Computed values

r2SCAN with HSE06 band edges predicts that the C_i defect in monoclinic Ga2O3 (at the chemical potential limit most favorable to the defect) has a defect formation energy ΔH_D,q (q = +4, E_F = E_V) of -5.37 eV, a defect formation energy ΔH_D,q (q = +2, E_F = E_V) of -1.12 eV and a defect formation energy ΔH_D,q (q = 0, E_F = E_V) of 5.42 eV.

r2SCAN with HSE06 band edges gives the v_Pb defect in PbAs2O6 [P-31m, #162] a luminescence band width at 300 K for capture of an electron by the defect with charge -1 of 0.73 eV.

DFT (r2SCAN) gives Ca4RhAu2 [R-3m] a V_zz at the Au nucleus of -5.31 ×10²¹ V/m², an EFG asymmetry parameter η at the Au site of 0.00, an absolute value of the nuclear quadrupole coupling constant of gold of 70.2 MHz and a max. NQR freq. (Au) of 35.1 MHz.

DFT (r2SCAN) gives BaNbVO6 [P3] a one-dimensional r.m.s. amplitude of vibration of barium atoms at 0 K of 0.041 Å, a one-dimensional r.m.s. amplitude of vibration of niobium atoms at 0 K of 0.036 Å, a one-dimensional r.m.s. amplitude of vibration of vanadium atoms at 0 K of 0.041 Å and a one-dimensional r.m.s. amplitude of vibration of oxygen atoms at 0 K of 0.061 Å.